Calculated properties

r2SCAN + SOC + Boltzmann transport with a constant mean free path run on Nb7B4C4 (Immm), r2SCAN structure, axes a < b < c (remark: not checked against measurements) finished: relative resistivity change in a transverse magnetic field (orbital effect, averaged over three axes, B times mean free path of 100 T nm) = 3.5 %, relative resistivity change in a transverse magnetic field (orbital effect, averaged over three axes, B times mean free path of 1000 T nm) = 93 %, longitudinal orbital magnetoresistance Δρ/ρ at Bℓ = 100 T nm, averaged over three axes = 1.7 %, longitudinal orbital magnetoresistance Δρ/ρ at Bℓ = 1000 T nm, averaged over three axes = 24 %